G0W0 from r²SCAN predicts that pyrochlore Ca₂Ta₂O₇ has a complexity factor of the holes by G0W0 of 1.8, a hole mass by G0W0, in the lightest direction of 2.85 mₑ, a hole mass by G0W0, in the heaviest direction of 2.85 mₑ, an assured complexity factor of the holes by G0W0 of 1.8 and an assured density-of-states mass of the holes by G0W0 of 4.15 mₑ.

G0W0 from r²SCAN predicts that orthorhombic MgZnSc₃SbS₈ (space group No. 25) has a complexity factor of the holes by G0W0 of 4.3, a hole mass by G0W0, in the lightest direction of 0.62 mₑ, a hole mass by G0W0, in the heaviest direction of 15.7 mₑ, an assured complexity factor of the holes by G0W0 of 4.3 and an assured density-of-states mass of the holes by G0W0 of 2.49 mₑ.

G0W0 from r²SCAN gives BeAl2S4 (space group Fd-3m) a complexity factor of the holes by G0W0 of 19.2, a hole mass by G0W0, in the lightest direction of 0.66 mₑ, a hole mass by G0W0, in the heaviest direction of 0.66 mₑ, an assured complexity factor of the holes by G0W0 of 19.2 and an assured density-of-states mass of the holes by G0W0 of 4.71 mₑ.

G0W0 from r²SCAN predicts that cubic Ga₄SbAs₃ (space group No. 215) has a complexity factor of the holes by G0W0 of 1.9, a hole mass by G0W0, in the lightest direction of 0.34 mₑ, a hole mass by G0W0, in the heaviest direction of 0.34 mₑ, an assured complexity factor of the holes by G0W0 of 1.9 and an assured density-of-states mass of the holes by G0W0 of 0.52 mₑ.

G0W0 from r²SCAN predicts that wurtzite SiC has a complexity factor of the holes by G0W0 of 1.7, a hole mass by G0W0, in the lightest direction of 1.13 mₑ, a hole mass by G0W0, in the heaviest direction of 1.32 mₑ, an assured complexity factor of the holes by G0W0 of 1.7 and an assured density-of-states mass of the holes by G0W0 of 1.69 mₑ.

G0W0 from r²SCAN predicts that Zr3GeO8 (space group I-42m) has a complexity factor of the holes by G0W0 of 1.6, a hole mass by G0W0, in the lightest direction of 2.49 mₑ, a hole mass by G0W0, in the heaviest direction of 2.78 mₑ, an assured complexity factor of the holes by G0W0 of 1.6 and an assured density-of-states mass of the holes by G0W0 of 3.64 mₑ.

G0W0 from r²SCAN predicts that SrIn2AsP (space group P-3m1) has a complexity factor of the holes by G0W0 of 1.9, a hole mass by G0W0, in the lightest direction of 0.07 mₑ, a hole mass by G0W0, in the heaviest direction of 0.55 mₑ, an assured complexity factor of the holes by G0W0 of 1.9 and an assured density-of-states mass of the holes by G0W0 of 0.26 mₑ.

G0W0 from r²SCAN predicts that trigonal AlGeO₃ (space group No. 162) has a complexity factor of the holes by G0W0 of 1.4, a hole mass by G0W0, in the lightest direction of 0.30 mₑ, a hole mass by G0W0, in the heaviest direction of 1.46 mₑ, an assured complexity factor of the holes by G0W0 of 1.4 and an assured density-of-states mass of the holes by G0W0 of 0.78 mₑ.

G0W0 from r²SCAN predicts that ScAlO3 (space group R-3) has a complexity factor of the holes by G0W0 of 5.9, a hole mass by G0W0, in the lightest direction of 2.33 mₑ, a hole mass by G0W0, in the heaviest direction of 3.54 mₑ, an assured complexity factor of the holes by G0W0 of 1.2 and an assured density-of-states mass of the holes by G0W0 of 3.12 mₑ.